DFT results

crystal  system  functional  remark  thermodynamically stable charge state with E_F at the 4H-SiC valence band maximum [e]  stable charge state at the CBM of 4H-SiC [e]
C vacancy near the interface of SiO2 on the (1-100) face of 4H-SiC  2.1 Å into the 4H-SiC from interface 2, at a site bonded to 4 Si  TASK  one site in one model; shallow levels aren't counted; the defect moves or rebonds away from this site  2  -2